Calculated properties

Crystal, Space group, System, Functional, Remark, Result
CoIn6, #123, "V(In)^{0} defect (site 2 of 3), 28-atom supercell", BEEF-vdW, -, D(E) averaged from about 0.4 eV below to about 0.4 eV above E_F 0.623 states/eV per atom
RuPt9Pd2, #123, "Au(Pt) defect (site 1 of 4), on 1 of 18 sublattice sites", r2SCAN, -, D(E) averaged from about 0.4 eV below to about 0.4 eV above E_F 1.353 states/eV per atom
PtAs, #164, "Ni(Pt) defect, on 1 of 18 sublattice sites", PBEsol, -, D(E) averaged from about 0.4 eV below to about 0.4 eV above E_F 0.403 states/eV per atom
Hf13Re2Te10, #1, two solute atoms near each other, r2SCAN+rVV10, -, D(E) averaged from about 0.4 eV below to about 0.4 eV above E_F 0.418 states/eV per atom
BaZn3Ga, I4mm, -, SOGGA, -, D(E) averaged from about 0.4 eV below to about 0.4 eV above E_F 0.570 states/eV per atom
Rh2Cu, #164, -, HSE06, -, D(E) averaged from about 0.4 eV below to about 0.4 eV above E_F 0.775 states/eV per atom
LiPd2, #227, "V(Li)^{0} defect, 24-atom supercell", LDA, -, D(E) averaged from about 0.4 eV below to about 0.4 eV above E_F 0.543 states/eV per atom
Cd5STe2Se2, #12, -, r2SCAN, -, D(E) averaged from about 0.4 eV below to about 0.4 eV above E_F 0.246 states/eV per atom
Ni3Sn-type Ti3In, -, "Y(In) defect, on 1 of 6 sublattice sites", MVS, -, D(E) averaged from about 0.4 eV below to about 0.4 eV above E_F 0.997 states/eV per atom
Pt7Ni5, #10, "Ni(Pt)^{0} defect (next to 7 Ni and 5 Pt), 24-atom supercell", optPBE-vdW, -, D(E) averaged from about 0.4 eV below to about 0.4 eV above E_F 1.534 states/eV per atom; spin polarisation in the vicinity of the Fermi level -38.29 %; total spin magnetic moment of the cell 11 μB; maximum site-projected spin moment 0.756 μB
Sr2NiTaO6, #87, "V(Ni)^{0} defect, 40-atom supercell", PBEsol, -, D(E) averaged from about 0.4 eV below to about 0.4 eV above E_F 0.220 states/eV per atom; spin polarisation in the vicinity of the Fermi level -11.76 %; total spin magnetic moment of the cell 0.416 μB; maximum site-projected spin moment 0.105 μB
Nb5Se4, #87, "W(Nb) defect (12-fold site), on 1 of 15 sublattice sites", optB88-vdW, "doubtful: the average over energy may be far from the value at the Fermi level itself, and can even change the other way", D(E) averaged from about 0.4 eV below to about 0.4 eV above E_F 0.584 states/eV per atom
TiNb2As, #1, "V(Ti)^{0} defect, 32-atom supercell", PBEsol, doubtful: it relaxed to a cell whose proportions differ from the given one's by over 8%, D(E) averaged from about 0.4 eV below to about 0.4 eV above E_F 0.846 states/eV per atom
Ba5Al5P, #187, "Y(Ba) defect (9-fold site), on 1 of 15 sublattice sites", rev-vdW-DF2, -, D(E) averaged from about 0.4 eV below to about 0.4 eV above E_F 0.443 states/eV per atom
Pt2Cu13, P-1, -, r2SCAN, -, D(E) averaged from about 0.4 eV below to about 0.4 eV above E_F 0.316 states/eV per atom
La2Pd3ZnGe4, #115, "V(Pd)^{0} defect (4-fold site), 30-atom supercell", r2SCAN, -, D(E) averaged from about 0.4 eV below to about 0.4 eV above E_F 0.397 states/eV per atom